[r²SCAN on r²SCAN+rVV10 geometries] low-cristobalite SiO2(101) covered with OCH3 at an areal density of 4.9 nm⁻², surface C atom (bonded to 3 H, and to N of the adsorbate; 2.1 Å above the adsorbate-free surface's top heavy atom) beside reacted SiMe3(NMe2) (split into C3H9Si (on O) and C3H9N (with CH3 from the slab, with no bond to the surface)), coverage 0.61 per nm² (remark: other products may be lower): Bader charge of C (ground state) = 0.53 e, Bader charge of C (with the core hole, counting its charge) = -0.75 e